DFT results

| formula | space group | case | theory | result | experiment |
|---|---|---|---|---|---|
| Nb3Ni5Sb5 | C2, No. 5 | - | DFT (r2SCAN) | elastic shear modulus 64.3 GPa; E-modulus 164 GPa; Poisson's ratio 0.28; theoretical density 7.71 g/cm^3; bulk modulus (K) 123 GPa; universal anisotropic index 0.05 | - |
| AgCuSbTe3 | P21/m, No. 11 | - | r2SCAN+rVV10 | silver electric field gradient (V_zz) -4.41 ×10²¹ V/m²; quadrupole asymmetry parameter for silver 0.13; copper electric field gradient (V_zz) 4.59 ×10²¹ V/m²; quadrupole asymmetry parameter for copper 0.35; unsigned quadrupole coupling constant (QCC) of Cu 24.4 MHz; highest pure quadrupole resonance frequency of copper 12.5 MHz | - |
| Ce2Th3O9 | I-4m2 | - | r2SCAN+U | saturation magnetization 0.11 T | - |
| STa6 | P-1, No. 2 | - | DFT (r2SCAN) | elastic shear modulus 79.9 GPa; E-modulus 212 GPa; Poisson's ratio 0.33; theoretical density 15.2 g/cm^3; bulk modulus (K) 203 GPa; universal anisotropic index 0.88 | STa6 (C2/c): density = 15.18 g/cm³ (X-ray density) |
| FeGa3Ge2Hf3 | P-62m, No. 189 | - | DFT (r2SCAN) | E_form -0.40 eV/atom | - |
| CoGa2Ti2 | I41/amd, No. 141 | - | DFT (r2SCAN) | interband imaginary permittivity ε″ at 0.5 eV 31; interband imaginary permittivity ε″ at 0.75 eV 16; interband imaginary permittivity ε″ at 1 eV 17; interband imaginary permittivity ε″ at 1.25 eV 28; interband imaginary permittivity ε″ at 1.5 eV 30; interband imaginary permittivity ε″ at 2 eV 25 | - |
| CrS6Ta2 | C2/m, No. 12 | - | hybrid DFT (HSE06) | calculated lowest direct bandgap 0.46 eV; calculated E_g^SOC 0.46 eV | - |
| C10H8F5O4Re | P-1, No. 2 | - | r2SCAN+rVV10 | rhenium electric field gradient (V_zz) -27.9 ×10²¹ V/m²; quadrupole asymmetry parameter for rhenium 0.89; unsigned quadrupole coupling constant (QCC) of Re 1310 MHz; highest pure quadrupole resonance frequency of rhenium 352 MHz | - |
| Au2Pd2Zn7 | C2/m, No. 12 | - | DFT (r2SCAN) | average Bader charge of Pd -0.56 e; average Bader charge of Au -0.66 e; average Bader charge of Zn 0.35 e | - |
| K2NpO5Rb | Immm, No. 71 | - | DFT (r2SCAN) | Np 5f electron count per atom (filled states) 3.5; centroid of the occupied Np 5f PDOS (E_VBM = 0) -1.99 eV; O 2p electron count per atom (filled states) 4.7; centroid of the occupied O 2p PDOS (E_VBM = 0) -1.96 eV | - |
| Cs4F12Ga2KLi | R-3m, No. 166 | - | r2SCAN shifted to the HSE06 gap | long-wavelength index of refraction 1.48; ε_∞ 2.20; refractive index at a wavelength of 589 nm 1.49; birefringence Δn at long wavelengths 0.001; birefringence at a wavelength of 589 nm 0.001; Abbe value 95 | - |
| K5CoO2Te | P4/mmm | - | r2SCAN+rVV10 | minimum cobalt–oxygen bond distance d_min 1.74 Å; minimum potassium–oxygen bond distance d_min 2.67 Å; minimum potassium–tellurium bond distance d_min 3.60 Å | - |
| Li4FeH6 | R-3c | - | DFT (r2SCAN) | hole eff. mass (ab plane) 12 m_e; m_h* along c 14 m_e | - |
| La4Co3Al16 | P4/mmm | - | DFT (r2SCAN) | average interband ε₂ between 800 and 2500 nm 34 | - |
| Au3F12Y | R-3c, No. 167 | - | DFT (r2SCAN) | energy offset between the first and second valence bands 0.00 eV | - |
| Cs3K2UO6 | C2/m | - | DFT (r2SCAN) | total m_s (with SOC) 0.83 μB per formula unit | - |
| Ir3La2Rh | R-3m, No. 166 | - | DFT (r2SCAN) | La 5d projected DOS at the Fermi level (states/eV per La atom) 0.17; La 4f projected DOS at the Fermi level (states/eV per La atom) 0.027; Rh 4d projected DOS at the Fermi level (states/eV per Rh atom) 0.31; Ir 5d projected DOS at the Fermi level (states/eV per Ir atom) 0.44 | - |
| Ba2N8Np3Sr | R3m, No. 160 | - | DFT (r2SCAN) | mean atomic volume 18.9 Å3/atom | - |
| C4H8N2NiO6 | P21/c, No. 14 | - | r2SCAN+U+rVV10 | C 2p electron count per atom (filled states) 2.0; centroid of the occupied C 2p PDOS (E_VBM = 0) -6.32 eV; O 2p electron count per atom (filled states) 4.8; centroid of the occupied O 2p PDOS (E_VBM = 0) -3.62 eV | - |
| In3Sb2 | P-3m1, No. 164 | 121Sb Mössbauer resonance | r2SCAN+rVV10 | Sb isomer shift δ (vs. InSb) -1.21 mm/s; Sb quadrupole coupling constant 2.31 mm/s; antimony electric field gradient (V_zz) -5.27 ×10²¹ V/m²; quadrupole asymmetry parameter for antimony 0.00 | - |
| AlNbV2 | Fm-3m, No. 225 | - | DFT (r2SCAN) | valence-band separation E_v1 − E_v2 within the VBM spin channel 0.00 eV | - |
| AlZn | R-3m, No. 166 | - | DFT (r2SCAN) | density of states at the Fermi energy 0.29 per eV per atom | - |
| Cr4PtW | F-43m, No. 216 | - | DFT (r2SCAN) | real dielectric function ε_1(633 nm) 1.4; Im(ε) at 633 nm 39 | - |
| Cs2SrPaSe4 | P2/m | - | r2SCAN+rVV10 shifted to the HSE06 gap | long-wavelength index of refraction 2.11; ε_∞ 4.45; refractive index at a wavelength of 589 nm 2.20; birefringence Δn at long wavelengths 0.083; birefringence at a wavelength of 589 nm 0.108; lowest photon energy with direct absorption coefficient α_dir ≥ 1 μm⁻¹ 2.49 eV | - |